When Cr2AlInSe6 (Cm) (spins ferromagnetic) is calculated with r²SCAN+rVV10, the lattice constant a is 19.19 Å, the lattice parameter b is 3.845 Å, the length of lattice vector c is 6.285 Å, the volumetric mass density is 5.155 g/cm³, the average nearest-neighbor distance is 2.481 Å and the conventional-cell β is 91.34 deg.

When Nb4Co3Ni3Al2 (Pm) is calculated with r2SCAN, the lattice constant a is 4.857 Å, the lattice parameter b is 7.648 Å, the length of lattice vector c is 4.881 Å, the volumetric mass density is 8.194 g/cm³, the average nearest-neighbor distance is 2.480 Å and the conventional-cell β is 119.5 deg.

When Nb8Ni (Fmmm) (at 4 GPa) is calculated with r2SCAN, the lattice constant a is 4.528 Å, the lattice parameter b is 9.826 Å, the length of lattice vector c is 13.62 Å, the volumetric mass density is 8.788 g/cm³, the average nearest-neighbor distance is 2.740 Å and the average distance from the Ni site to its 8 nearest neighbors is 2.759 Å.

We ran HSE06 on copper zinc germanium sulfide (Ama2) (-1% biaxial strain in the (001) plane) and found that its lattice constant a is 7.503 Å, its lattice parameter b is 7.487 Å, its length of lattice vector c is 10.64 Å, its volumetric mass density is 4.371 g/cm³, its average nearest-neighbor distance is 2.254 Å and its shortest Ge–neighbor distance in the first coordination shell is 2.189 Å. As measured, unstrained Cu2ZnGeS4 (orthorhombic, Pmn21) has a density of 4.34 g/cm³.